Simulation summary

chalcopyrite zinc tin phosphide (temperature: 300, bands: hse06, doping: 20) was studied in Boltzmann transport at a constant relaxation time (r²SCAN's bands fitted to HSE06's, with spin-orbit coupling), where its Seebeck coefficient with 10²⁰ electrons per cm³ at 300 K from the bands alone equals -131 μV/K, its conductivity mass with 10²⁰ electrons per cm³ at 300 K equals 0.25 mₑ, its complexity factor with 10²⁰ electrons per cm³ at 300 K equals 9.2, its peak power factor with electrons at 300 K for 10 fs equals 24.4 μW/(cm K²), its peak power factor with electrons at 300 K for 10 fs along the best axis equals 26.4 μW/(cm K²) and its ratio of the best axis's peak power factor with electrons at 300 K to the worst axis's at that doping equals 1.2. Within a constant relaxation time in r²SCAN, KZn4P3 (R-3m) (temperature: 300, doping: 20) is found to have a Seebeck coefficient with 10²⁰ electrons per cm³ at 300 K from the bands alone of -203 μV/K and a Seebeck coefficient with 10²⁰ holes per cm³ at 300 K from the bands alone of 132 μV/K. Within Boltzmann transport at a constant relaxation time (r²SCAN's bands fitted to HSE06's, with spin-orbit coupling), BaCu2O2 (I41/amd) (temperature: 300, bands: hse06, doping: 20) is found to have a Seebeck coefficient with 10²⁰ electrons per cm³ at 300 K from the bands alone of -60 μV/K, a conductivity mass with 10²⁰ electrons per cm³ at 300 K of 0.42 mₑ, a complexity factor with 10²⁰ electrons per cm³ at 300 K of 1.1, a peak power factor with electrons at 300 K for 10 fs of 2.9 μW/(cm K²), a peak power factor with electrons at 300 K for 10 fs along the best axis of 3.7 μW/(cm K²) and a ratio of the best axis's peak power factor with electrons at 300 K to the worst axis's at that doping of 2.7.